Simulation summary

crystal & case & functional & remark & surface excess energy per unit area relative to the parent crystal, averaged over both sides [J m⁻²] & ΔE$_{tot}$ w.r.t. the bulk P21/c phase [meV per cation] \\
\hline
isolated slab with 6 metal-atom layers built from bulk P42/nmc ZrO$_2$ in the (001) orientation & indexing cell: 3.6 × 3.6 × 5.2 Å, in-plane lattice: relaxed, reference area: as cut, surfaces: bare & PBEsol on r²SCAN+rVV10 geometries & not checked against measurements; the film left that phase as it relaxed, and what it became depends on the search & 0.790 & 291.0 \\